Compound	Case	Functional	Remark	Core-level S 2p3/2 binding energy (from the vacuum level of the adsorbate-free surface, calibrated to one measured line) [eV]
aminated monoclinic HfO2(001) (bridging NH2: 3.8 nm⁻², bridging OH: 3.8 nm⁻²)	S atom (bonded to 2 H, and to Hf of the surface; donating an H bond to O) of intact adsorbed H2S, 0.95 nm⁻² coverage	HSE06 ΔSCF on r2SCAN+rVV10 geometries	its lab check passed, but had no case like this; the surface is metastable, as it has a lower form	168.51